crystal, symmetry, method, result
Sc2Ti2CBi2, "I4/mmm, no. 139", r2SCAN, stiffness coefficient c11 158 GPa; stiffness coefficient c12 36.8 GPa; stiffness coefficient c13 29.0 GPa; stiffness coefficient c33 176 GPa; stiffness coefficient c44 28.5 GPa; stiffness coefficient c66 52.3 GPa
ScZr2Ni4Ge4, "Immm, no. 71", r2SCAN, stiffness coefficient c44 88.3 GPa; stiffness coefficient c55 86.5 GPa; stiffness coefficient c66 102 GPa
BaYCoMnO5, "Cm, no. 8", r²SCAN+U, stiffness coefficient c46 -0.5 GPa
PtVSe4, "Cm, no. 8", r²SCAN+rVV10, stiffness coefficient c11 40.9 GPa; stiffness coefficient c12 17.2 GPa; stiffness coefficient c13 16.6 GPa; stiffness coefficient c22 138 GPa; stiffness coefficient c23 37.3 GPa; stiffness coefficient c33 117 GPa